DFT results

formula  case  functional  remark  result
corundum (aluminum(III) oxide)  oxygen-site nitrogen complexed with copper in an interstitial position, charge +2, spin 1, about C1 symmetry, nucleus: Cu with 5 O at 1.93 to 2.01 Å, 1 N at 1.94 Å and 2 Al at 2.26 to 2.28 Å, part of the defect and with the most spin  r2SCAN on HSE06 geometries  transition-metal guests' couplings missed their lab check; the orbital term is left out, and may be large  dipolar ⁶³Cu hyperfine coupling A_dip (A∥ = A_iso + 2A_dip) -31.0 MHz
amorphous In-Ga-Zn oxide (In:Ga:Zn = 3:2:1)  In atom (bonded to 6 O; 3.62 Å from the defect) (the higher in coupling of 2 such) at an O vacancy (charge 0; the missing O was bonded to 2 In and 1 Ga; nearest metals In at 1.7 Å, In at 1.9 Å, Ga at 2.6 Å, Ga at 3.1 Å and Ga at 3.4 Å)  HSE06 on r2SCAN geometries  such values missed their lab check, which had only other elements; a learned potential made the glass  ¹¹⁵In NMR quadrupolar coupling parameter C_Q -218 MHz
zinc-blende gallium monoarsenide  arsenic-site selenium complexed with hydrogen in an interstitial position, charge +1, spin 1/2, about C3v symmetry, nucleus: Se with 1 H at 1.76 Å and 3 Ga at 2.52 to 2.53 Å, part of the defect and with the most spin  r2SCAN on HSE06 geometries  this charge is never the stable one  net spin within the atom's Voronoi cell 0.359 electrons
α-cristobalite SiO2(101) with 4.9 single silanols per nm²  band of the Si-O stretch of OH bonded to Si (mixed with the motion of the slab's own bonds; bend of OH bonded to Si; the higher in wavenumber of 2 such; 7 modes per cell) at the reacting site before the step Zr-O-H* + HfCl4 → Zr-O-HfCl3* + HCl (earlier: ZrCl4 binds at O-H and loses Cl as HCl, then H2O replaces the grafted group's Cl with OH, releasing HCl (three times)), 1.6 nm² cell  r2SCAN+rVV10  not checked against measurements  integrated IR absorption intensity per cell, polarised along the surface normal 400 km/mol
Al-adatom-stabilized clean AlN(000-1)-(2×2) surface  reaction B(C2H5)3(g) → B(C2H5)2* + C2H5* (dissociative adsorption; B(C2H5)2 goes to the N rest atom and C2H5 to the Al adatom) at an adatom and the nearest rest atom (bare Al and bare N), cell cross-section 1.00 nm² parallel to the surface  transition-state theory on ωB97M-V//r2SCAN+rVV10  r2SCAN+rVV10 missed its lab check on barriers  log₁₀ of the first-order rate constant for reaction from the adsorbed state, in s⁻¹, at 1100 °C 11.5; log₁₀ of the first-order rate constant for reaction from the adsorbed state, in s⁻¹, at 1350 °C 11.8; log₁₀ of the first-order rate constant for reaction from the adsorbed state, in s⁻¹, at 1600 °C 12.0
interstitial oxygen near the interfaces of SiO2 with the two polar faces of Al0.25Ga0.75N  0.5 Å into the amorphous SiO2 from interface 2, the N face, (000-1), of Al0.25Ga0.75N against SiO2, bonded to 1 Ga + 1 Si at charge +2, bonded to 1 Ga + 1 Si at charge -2, Fermi level at the VBM of Al0.25Ga0.75N, against O2 molecules  DFT-HSE06  one site in one model; includes a wider rearrangement of the stack; an unsure charge correction; its depth differs with its charge; not checked against measurements  ΔEf, charge state -2 4.67 eV
vacant O site with NH introduced, near the interface of amorphous La2O3 on amorphous SiO2  at a depth of 0.5 Å in amorphous La2O3 from interface 1  DFT-HSE06  one site in one model; the passivant doesn't stay bonded at the defect; an unsure charge correction; its depth differs with its charge; this method missed its lab check  (+3/0) charge transition level above the VBM of amorphous La2O3 1.67 eV
a-In–Ga–Zn–O with cation ratio In:Ga:Zn = 1:4:1  Ga atom (bonded to 4 O; 3.79 Å from the defect) at an O vacancy (charge 0; the missing O was bonded to 1 Ga and 2 Zn; nearest metals Zn at 1.5 Å, Ga at 1.7 Å, Zn at 1.9 Å, Ga at 3.2 Å and In at 3.6 Å)  DFT-r2SCAN  such values missed their lab check; a learned potential made the glass; includes a lasting rearrangement of the glass  ⁷¹Ga C_Q 10.0 MHz; electric-field-gradient (EFG) asymmetry η 0.66